Crystal	Symmetry	System	Method	Remark	Result
intermetallic W5Mo7	#10	vanadium at the molybdenum position (site 4 of 4), sublattice concentration 1/14	r2SCAN+rVV10	-	density of states within about 0.4 eV of the Fermi level 0.493 states/eV per atom
intermetallic LaFeIn5	#123	magnesium at the indium position (12-fold site), sublattice concentration 1/20	HISS	not the ground state; doubtful: the cells may be in different spin or electronic states, so their differences needn't come from the stated change	density of states within about 0.4 eV of the Fermi level 0.362 states/eV per atom; spin polarisation near the Fermi level 4.32 %; net spin moment of the cell 10.98 μB; largest spin moment on one atom 2.970 μB
GaAlNAs	P2221	Sb substituting for As, 1 in 8	HSE12s	-	density of states within about 0.4 eV of the Fermi level 0.118 states/eV per atom
scandium zirconium telluride ScZrTe	#129	indium at the scandium position, sublattice concentration 1/8	mBEEF	-	density of states within about 0.4 eV of the Fermi level 0.755 states/eV per atom
manganese iron silicide MnFeSi2	#4	neutral hydrogen interstitial defect, 32-atom supercell	HSE06	-	density of states within about 0.4 eV of the Fermi level 0.235 states/eV per atom; spin polarisation near the Fermi level -14.31 %; net spin moment of the cell 33.08 μB; largest spin moment on one atom 2.817 μB
titanium vanadium carbide Ti2VC	#194	neutral vanadium-on-titanium antisite, 32-atom supercell	PBEsol	doubtful: the cells may differ in a second way, such as a distortion that only some of them made, so their differences needn't come from the stated change	density of states within about 0.4 eV of the Fermi level 1.002 states/eV per atom
hafnium zirconium nitride Hf3Zr4N7	#12	-	HSE06	-	density of states within about 0.4 eV of the Fermi level 0.278 states/eV per atom
intermetallic Sc2NbZn	#123	neutral niobium-on-scandium antisite, 32-atom supercell	HSE06	-	density of states within about 0.4 eV of the Fermi level 0.642 states/eV per atom
VMo5Ge2	P-4m2	neutral V vacancy, 32-atom cell	r2SCAN+D3(BJ)	-	density of states within about 0.4 eV of the Fermi level 0.510 states/eV per atom
Ge3Sb2SeTe5	#8	-	rVV10	doubtful	density of states within about 0.4 eV of the Fermi level 0.277 states/eV per atom
Co6BSi2	#189	-	r²SCAN	-	density of states within about 0.4 eV of the Fermi level 0.745 states/eV per atom; spin polarisation near the Fermi level -64.04 %; largest spin moment on one atom 1.308 μB
Ga4AlN2AsP2	#6	-	vdW-DF-C09	-	density of states within about 0.4 eV of the Fermi level 0.079 states/eV per atom
intermetallic HfTa3V8	#156	neutral tantalum-site vacancy (next to 1 Hf, 3 Ta and 12 V), 36-atom supercell	r²SCAN	-	density of states within about 0.4 eV of the Fermi level 1.163 states/eV per atom
inverse perovskite Ca3TlN	-	neutral calcium-site vacancy, 40-atom supercell	HSE03	-	density of states within about 0.4 eV of the Fermi level 0.561 states/eV per atom
lanthanum iridium phosphide La3Ir4P4	#71	-	r2SCAN+SOC	-	density of states within about 0.4 eV of the Fermi level 0.359 states/eV per atom
palladium gold antimonide Pd6AuSb2	#12	neutral gold-site vacancy, 36-atom supercell	PBEsol	-	density of states within about 0.4 eV of the Fermi level 0.461 states/eV per atom
PtSTe	#6	bismuth at the tellurium position (site 1 of 4), sublattice concentration 1/8	rev-vdW-DF2	-	density of states within about 0.4 eV of the Fermi level 0.282 states/eV per atom
intermetallic Sr3Ag2In9	#12	neutral indium-on-strontium antisite (17-fold site), 28-atom supercell	PBEsol	-	density of states within about 0.4 eV of the Fermi level 0.327 states/eV per atom
manganese iron germanide Mn2FeGe3	#65	-	PBEsol	-	density of states within about 0.4 eV of the Fermi level 0.547 states/eV per atom; spin polarisation near the Fermi level -20.30 %; largest spin moment on one atom 1.901 μB
magnesium arsenide Mg4As3	#220	neutral arsenic-site vacancy, 56-atom supercell	HSE06	-	density of states within about 0.4 eV of the Fermi level 0.338 states/eV per atom
chromium tungsten boride CrW7B8	#5	-	PBEsol	-	density of states within about 0.4 eV of the Fermi level 0.371 states/eV per atom; energy of mixing from CrB and WB in the I41/amd structure 6.205 meV/atom
NbAu2	P6/mmm	Sb substituting for Nb, 11.1% Sb	r2SCAN+SOC	-	density of states within about 0.4 eV of the Fermi level 0.455 states/eV per atom
ZrTiPd	P4/nmm	W substituting for Zr, 1 in 8	SCAN	-	density of states within about 0.4 eV of the Fermi level 0.798 states/eV per atom
alpha-LiBi	-	-	PBEsol	-	density of states within about 0.4 eV of the Fermi level 0.329 states/eV per atom